* nickel monoaluminide (space group #166), Hg dopant on an Al site, 1 in 16: DFT (LDA) (remark: doubtful: it includes the strain energy of another functional's geometry) ΔE_sub 1.49 eV
* Sn2STe (space group R-3m), Se substituting for S, 1 in 7: DFT-r2SCAN ΔE_sub -0.06 eV
* C3NbTa2 (space group #164), Sn dopant on a Nb site, 1 in 4: DFT-PBEsol ΔE_sub 5.66 eV
* CuO2Zn (space group #115), Mn dopant on a Zn site, 1 in 8: DFT-r2SCAN (remark: doubtful: it includes the strain energy of another functional's geometry) ΔE_sub -1.20 eV
* ThOs2Si2 (space group I4/mmm), Au substituting for Os, 1 in 10: DFT-PBEsol ΔE_sub 0.55 eV
* InGa2AlAs4 (space group R3m), Hg substituting for Ga (site 1 of 4), 1 in 12: DFT-PBEsol (remark: doubtful: it relaxed to a cell whose proportions differ from the given one's by over 8%) ΔE_sub 1.30 eV
* AsGaInP (space group #156), Pb dopant on an In site (next to 3 As and 1 P), 1 in 8: RPBE+D3 (remark: doubtful: it includes the strain energy of another functional's geometry) ΔE_sub 1.13 eV
* InGaSSe (space group P3m1), Br substituting for S (next to 3 In), 1 in 8: PBE+D3(BJ) ΔE_sub 0.85 eV